DFT results

crystal & symmetry & system & expt. & theory & remark & net magnetization [Bohr magnetons per atom] \\
\hline
CrRh₄ & I4/m, No. 87 & +1% uniaxial strain along [100], other dimensions held & - & r²SCAN+rVV10 & - & 0.34 \\
Heusler Co₂MnSb & - & at 1.5 GPa & - & PBEsol & - & 1.46 \\
VNi₂ & Cmcm, No. 63 & - & - & v2-sregTM & - & 0.19 \\
TiAgSn & F-43m, No. 216 & on the lattice of ScAgSn & - & LDA & - & 0.18 \\
RuNO₂F₆ & Cmmm, No. 65 & at 1.5 GPa & - & rVV10 & doubtful: it relaxed to a cell whose proportions differ from the given one's by over 8% & 0.30 \\
MnCu2Al Heusler alloy & Fm-3m & - & saturation moment per atom 1 μB (Heusler) & TM & - & 0.88 \\
ordered MoS₀.₅SeTe₀.₅ & P3m1, No. 156 & on the lattice of Sn2SSe2Te & - & rev-vdW-DF2 & - & 0.34 \\
MnZrF₆ & R-3, No. 148 & on the lattice of MnVF6 & - & PBEsol & - & 0.62 \\
FeNi₇ & Fm-3m, No. 225 & - & - & PBEsol+SOC & - & 0.87 \\
Sr₃CoO₆ & C2/m, No. 12 & - & - & HSE06 & - & 0.30 \\
Ti3CoRh2 & P4/mmm & - & - & BEEF-vdW & doubtful & 0.15 \\
L12 Mn₃Ge & Pm-3m, No. 221 & - & Mn3Ge (D0_22, I4/mmm): saturation moment per atom 0.23 μB (298 K, composition Mn3.4Ge) & LDA & - & 1.19 \\
CrPd₃ & Pm-3m, No. 221 & on the lattice of CrRh3 & - & LDA & - & 0.59 \\
CrTiSi₃C₅ & P3m1, No. 156 & - & - & BLYP+SOC & - & 0.20 \\
TiPt₂Se₄Te₂ & P-3m1, No. 164 & -2% uniaxial strain along [11-20] & - & LDA & - & 0.00 \\
NaCoF₆ & R-3, No. 148 & - & - & PBEsol & - & 0.25 \\
CuCrO₂ & Cmcm, No. 63 & - & - & B3PW91 & - & 0.00 \\
Sr₂NiI₆ & C2/m, No. 12 & - & - & r²SCAN & - & 0.22 \\
NbNi₂ & P6/mmm, No. 191 & on the lattice of MoNi2 & - & PBEsol & - & 0.00 \\
spinel Ni₂GeO₄ & - & at 8 GPa & - & PBEsol & - & 0.57 \\
FePdCu2 & P4mm & - & - & LDA & - & 0.73 \\
Fe5Ni & P4/mmm & +3% uniaxial strain along [001] & - & LDA & not the ground state & 2.13 \\
CrFe₅Pd₄ & Cmmm, No. 65 & - & - & r²SCAN & doubtful & 1.24 \\
CdEr₃N & Pm-3m, No. 221 & - & - & HSE06 & - & 1.82 \\